First-principles data

Within r2SCAN, the (11-23) surface of alpha-Al2O3 (R-3c) is found to have a surface energy of 2.16 J/m2. In the lab, Al2O3 (R-3c) shows a mean surface energy of 1 J/m² (from equilibrium with liquid nickel, sessile drop).